According to HSE06, Sr substituting for Ba (site 1 of 2) in NaBa3Ru2O9 (P-3m1) (1 in 6) has a density of states within about 0.4 eV of the Fermi energy of 0.419 states/eV per atom.
According to TM, a neutral Ru-on-Hf antisite (RuHf) (14-fold site) in hexagonal Hf6 In2 Ru1 (P-62m) (supercell size: 27 atoms) has a density of states within about 0.4 eV of the Fermi energy of 0.842 states/eV per atom.